alpha-cristobalite SiO2(101) with a surface Cl concentration of 4.9 atoms nm⁻², reaction Cl* + HfCp(NMe2)3 → NMe2* + Hf(C5H5)Cl(NMe2)2 (HfCp(NMe2)3 = (cyclopentadienyl)tris(dimethylamido)hafnium), 1.63 nm² cell, gas at 10 Pa
functional: transition-state theory on optB88-vdW//r2SCAN+rVV10
remark: r2SCAN+rVV10 missed its lab check on sticking probabilities; a lower path may exist
Arrhenius activation energy Ea with the adsorbed state as initial state, T = 250 °C: 0.93 eV
log k (base 10, k in s⁻¹) for the surface reaction from the adsorbed state at 250 °C: 1.5
lg(k_rev/s⁻¹), T = 250 °C: -5.4
log10 of the reaction probability per surface collision at 250 °C: -9.7

amorphous HfO2 with 6.7 × 10¹⁴ F atoms/cm², reaction Mo(CO)6 → Mo(CO)5* + CO, 1.19 nm² cell, gas at 10 Pa
functional: transition-state theory on HSE06-D3(BJ)//r2SCAN+rVV10
remark: r2SCAN+rVV10 missed its lab check on sticking probabilities; includes a rearrangement of the surface; one patch of a glass that a learned potential made; the slab has a lower form
Arrhenius activation energy Ea with the adsorbed state as initial state, T = 250 °C: 1.45 eV
log k (base 10, k in s⁻¹) for the surface reaction from the adsorbed state at 250 °C: -1.0

clean (100) surface of TiN, reaction Mo(cht)(CO)3 → Mo(cht)(CO)2* + CO* (and then CO leaves to the gas; Mo(cht)(CO)3 = tricarbonyl(cycloheptatriene)molybdenum) at a full inhibitor layer of pyridine (bound by pyridine → C5H4N* + ½ H2; 4.5 per nm²), less one molecule per cell,, 1.78 nm² cell, gas at 10 Pa
functional: transition-state theory on r2SCAN+rVV10
remark: not checked against measurements; a spectator ligand has slipped on or left its metal; an unconfirmed saddle; its electronic state is in doubt; with estimated vibrations
Arrhenius activation energy Ea with the adsorbed state as initial state, T = 250 °C: 1.69 eV
log10 of the prefactor of the reaction from the adsorbed state in s⁻¹ at 250 °C: 10.8
log k (base 10, k in s⁻¹) for the surface reaction from the adsorbed state at 250 °C: -5.4

W(110) (clean surface), reaction C6H5* + H2O → C6H6 + OH* at a full inhibitor layer of C6H6 (bound by C6H6 → C6H5* + ½ H2; 2.7 per nm²), 1.48 nm² cell, gas at 10 Pa
functional: transition-state theory on rev-vdW-DF2//r2SCAN+rVV10
remark: r2SCAN+rVV10 missed its lab check on layers' densities and losses; includes a rearrangement of the surface
Arrhenius activation energy Ea with the adsorbed state as initial state, T = 250 °C: 0.01 eV
log k (base 10, k in s⁻¹) for the surface reaction from the adsorbed state at 250 °C: 12.7

Ru(0001) (clean surface), reaction HfCp(NMe2)3 → C11H22HfN3* + H* (by C-H scission; HfCp(NMe2)3 = (cyclopentadienyl)tris(dimethylamido)hafnium) at a full inhibitor layer of butyl(dimethylamino)dimethylsilane (bound by SiMe2(nBu)(NMe2) → SiC8H20N* + ½ H2; 1.9 per nm²), 1.57 nm² cell, gas at 10 Pa
functional: transition-state theory on rev-vdW-DF2//r2SCAN+rVV10
remark: not checked against measurements; the inhibitors move aside, over an unknown barrier; with estimated vibrations
Arrhenius activation energy Ea with the adsorbed state as initial state, T = 250 °C: 1.24 eV
log k (base 10, k in s⁻¹) for the surface reaction from the adsorbed state at 250 °C: -3.6
log10 of the reaction probability per surface collision at 250 °C: -17.3